DFT results

* Ta4InAlC2 [No. 187]: DFT-r2SCAN magnitude of the Al quadrupole coupling constant 14.4 MHz, max. NQR freq. (Al) 4.33 MHz, electric field gradient (EFG) V_zz at carbon nuclei 0.21 ×10²¹ V/m², quadrupole asymmetry parameter for carbon 0.00
* Cs2Co3ScF12 [No. 2]: r2SCAN+U average net Bader charge per Cs atom 0.95 e, average net Bader charge per Co atom 1.71 e, average net Bader charge per Sc atom 2.25 e, average net Bader charge per F atom -0.77 e
* SrRuZn2Ga [No. 123]: DFT-r2SCAN Sr-4d N(E_F) per eV per Sr atom 0.32, Ru-4d N(E_F) per eV per Ru atom 0.40, Zn-3d N(E_F) per eV per Zn atom 0.011, Ga-4s N(E_F) per eV per Ga atom 0.018, Ga-4p N(E_F) per eV per Ga atom 0.45
* CoVBr6 [C2/m]: r2SCAN+U+rVV10 shortest V–Br distance 2.47 Å, shortest Co–Br distance 2.55 Å
* Bi2Ge2O7 [No. 12]: r2SCAN shifted to the HSE06 gap with spin–orbit coupling refractive index n for 589 nm light polarised normal to (001) 2.12, refractive index for 589 nm light polarised parallel to the b-axis 2.16, a-axis refractive index at 589 nm 2.24
* Ba2CeGeO6 [No. 225]: DFT-r2SCAN energy separation to the next conduction band 0.27 eV, effective mass of a hole (m*_h) 2.6 m_e, m*_DOS,h 8.9 m_e, effective density of states in the valence band at 300 K 6.6e+20 per cm³, energy offset between the first and second valence bands 0.00 eV
* NbNiP2 [No. 62]: DFT-r2SCAN electric field gradient (EFG) V_zz at niobium nuclei -2.13 ×10²¹ V/m², quadrupole asymmetry parameter for niobium 0.87, magnitude of the Nb quadrupole coupling constant 16.5 MHz, max. NQR freq. (Nb) 2.57 MHz, electric field gradient (EFG) V_zz at nickel nuclei -2.68 ×10²¹ V/m², quadrupole asymmetry parameter for nickel 0.67
* Cs3Ag2Cl2F5 [No. 139]: DFT-r2SCAN formation energy per atom -2.0 eV/atom
* Pd2ZrTe4 [No. 63]: DFT-r2SCAN interband part of Im ε(ω) at a photon energy of 3 eV 12, interband part of Im ε(ω) at a photon energy of 5 eV 5.6
* Ca3RhSn [Fmmm]: DFT-r2SCAN density of states at the Fermi level 0.33 per eV per atom
* Ta8CN7 [Fm-3m]: DFT-r2SCAN ratio of absorption cross-section to particle volume for a small sphere suspended in water at wavelengths of 400 to 700 nm 11 μm²/μm³, ratio of absorption cross-section to particle volume for a small sphere suspended in water at wavelengths of 700 to 1350 nm 0.89 μm²/μm³
* CsRbFeF6 [No. 119]: r2SCAN+U onset of opposite-spin states below the top of the valence band 1.23 eV, energy of the other spin channel's band edge above the conduction band minimum 1.82 eV
* CaAgHgBr5 [C2/c]: r2SCAN+rVV10 silver 4d occupation number per atom 9.9, barycentre of the filled part of the Ag 4d band referenced to the valence band edge E_v -2.01 eV, mercury 5d occupation number per atom 10, barycentre of the filled part of the Hg 5d band referenced to the valence band edge E_v -5.93 eV, bromine 4p occupation number per atom 5.6, barycentre of the filled part of the Br 4p band referenced to the valence band edge E_v -1.84 eV
* Tl2MoCl2F4 [No. 12]: r2SCAN+U formation energy per atom -2.1 eV/atom
* HfPd2Cu [No. 139]: DFT-r2SCAN shortest Hf–Pd distance 2.78 Å, shortest Pd–Cu distance 2.78 Å
* La2CoRh3As4 [P-4m2]: DFT-r2SCAN shortest Rh–As distance 2.45 Å, shortest Co–As distance 2.50 Å, shortest La–As distance 3.25 Å
* YIn3Te4 [R-3m]: r2SCAN+rVV10 bulk modulus B_0 37 GPa
* HfZrPd2Cu2Al2 [No. 115]: DFT-r2SCAN electric field gradient (EFG) V_zz at hafnium nuclei 1.48 ×10²¹ V/m², quadrupole asymmetry parameter for hafnium 0.00, magnitude of the Hf quadrupole coupling constant 121 MHz, max. NQR freq. (Hf) 25.9 MHz, electric field gradient (EFG) V_zz at zirconium nuclei -0.47 ×10²¹ V/m², quadrupole asymmetry parameter for zirconium 0.00
* La3Si2 [P4/mbm]: DFT-r2SCAN atomic volume 28 A^3/atom
* hexagonal BaCl2: r2SCAN+rVV10 shifted to the HSE06 gap static refractive index n(0) 1.78, high-frequency dielectric constant 3.17, refractive index at a wavelength of 589 nm 1.81, Δn(λ → ∞) 0.016, Δn(589 nm) 0.017, Abbe coefficient 46 [lab value: BaCl2 (monoclinic): refractive index 1.736 (at 589 nm)]
* Y3ScSe4 [Cmmm]: DFT-HSE06 calculated band gap 0.0 eV
* SiBr2Cl2 [C2/c]: r2SCAN+rVV10 shifted to the HSE06 gap lowest photon energy with direct absorption coefficient α_dir ≥ 1 μm⁻¹ 6.11 eV, calculated absorption onset relative to the band gap 0.32 eV, lowest photon energy with direct absorption coefficient α_dir ≥ 10 μm⁻¹ 6.42 eV, direct optical absorption coefficient α at λ = 589 nm 0.00 per μm, limiting efficiency of a 0.5-micrometre-thick solar cell based on the direct absorption spectrum 0.0 %
* Ru2Rh3Pt2 [No. 12]: DFT-r2SCAN DOS at E_F with SOC 1.13 per eV per atom, E_coh (SOC) 5.47 eV/atom
* CoSn4 [No. 152]: DFT-r2SCAN electric field gradient (EFG) V_zz at cobalt nuclei -1.17 ×10²¹ V/m², quadrupole asymmetry parameter for cobalt 0.82, magnitude of the Co quadrupole coupling constant 11.9 MHz, max. NQR freq. (Co) 2.36 MHz